At the DFT-HSE06 level, SrSi7P10 [P1] shows a high-frequency dielectric constant of 9.52, an optical index n of 3.08, a birefringence of 0.093, an optical reflectivity at photon energies below E_g of 0.260 and an optical polarizability of 64.7 Å³ per formula unit.

According to DFT-r2SCAN, LBO (lithium triborate) has a high-frequency dielectric constant of 2.56, an ionic contribution to the dielectric constant of 2.99, an optical index n of 1.60, a birefringence of 0.044, an optical reflectivity at photon energies below E_g of 0.053 and an optical polarizability of 6.53 Å³ per formula unit. Experiment gives it a refractive index of 1.6 (single crystal) and a size of the birefringence of 0.045 (single crystal, approximate).

According to r²SCAN and HSE06, CuK₂O₇P₂ [P-42₁m] has a high-frequency dielectric constant of 2.43, an ionic contribution to the dielectric constant of 3.08, an optical index n of 1.56, a birefringence of 0.101, an optical reflectivity at photon energies below E_g of 0.048 and an optical polarizability of 13.8 Å³ per formula unit.

At the DFT-HSE06 level, AgAlSe₄Si [I-4] shows a high-frequency dielectric constant of 6.10, an optical index n of 2.47, a birefringence of 0.035, an optical reflectivity at photon energies below E_g of 0.180 and an optical polarizability of 25.5 Å³ per formula unit.

According to DFT-r2SCAN, NZP-type CsHf₂O₁₂P₃ has a high-frequency dielectric constant of 2.90, an ionic contribution to the dielectric constant of 5.75, an optical index n of 1.70, a birefringence of 0.041, an optical reflectivity at photon energies below E_g of 0.067 and an optical polarizability of 24.5 Å³ per formula unit.

At the DFT-r2SCAN level, barium nonahydridorhenate (BaReH₉) [P6₃/mmc] shows a high-frequency dielectric constant of 3.57, an ionic contribution to the dielectric constant of 6.93, an optical index n of 1.89, a birefringence of 0.065, an optical reflectivity at photon energies below E_g of 0.095 and an optical polarizability of 12.5 Å³ per formula unit.

According to DFT-r2SCAN, AgO₅SeTa [Pbcm] (remark: has imaginary modes) has a high-frequency dielectric constant of 4.35, an optical index n of 2.09, a birefringence of 0.093, an optical reflectivity at photon energies below E_g of 0.124, an optical polarizability of 14.4 Å³ per formula unit and a wavenumber of the highest-lying longitudinal polar phonon of 1020 1/cm.

At the DFT-HSE06 level, AlNOSr [Pca2₁] shows a high-frequency dielectric constant of 3.71, an optical index n of 1.93, a birefringence of 0.038, an optical reflectivity at photon energies below E_g of 0.100 and an optical polarizability of 6.44 Å³ per formula unit.

At the DFT-HSE06 level, the lanthanum tungsten nitride La₃WN₅ [I4/mcm] shows a high-frequency dielectric constant of 7.70, an optical index n of 2.78, a birefringence of 0.080, an optical reflectivity at photon energies below E_g of 0.221 and an optical polarizability of 23.5 Å³ per formula unit.

According to r²SCAN and r²SCAN+rVV10, C₁₆H₁₄K₂N₆O₅ [C2] has a high-frequency dielectric constant of 2.68, an ionic contribution to the dielectric constant of 1.12, an optical index n of 1.64, a birefringence of 0.136, an optical reflectivity at photon energies below E_g of 0.058 and an optical polarizability of 38.0 Å³ per formula unit.

According to DFT-HSE06, nickel pyrophosphate (Ni₂P₂O₇) [C2/m] has a high-frequency dielectric constant of 3.10, an optical index n of 1.76, a birefringence of 0.026, an optical reflectivity at photon energies below E_g of 0.076 and an optical polarizability of 11.4 Å³ per formula unit.

According to r²SCAN and r²SCAN+rVV10, the magnesium cadmium tin phosphide MgCdSn₂P₄ [I-4] has a high-frequency dielectric constant of 9.18, an ionic contribution to the dielectric constant of 2.56, an optical index n of 3.03, a birefringence of 0.056, an optical reflectivity at photon energies below E_g of 0.254 and an optical polarizability of 34.9 Å³ per formula unit.